crystal	symmetry	case	method	length of lattice vector a [Å]	unit-cell parameter b [Å]	lattice constant c [Å]	volumetric mass density [g/cm3]	average nearest-neighbour interatomic distance [Å]	distance from germanium to the closest atom in its first coordination shell [Å]
GePt<sub>2</sub>Si	Pmc2<sub>1</sub>	(001) biaxial strain, ε = +2%	DFT-PBEsol	3.727	6.143	5.547	12.84	2.442	2.497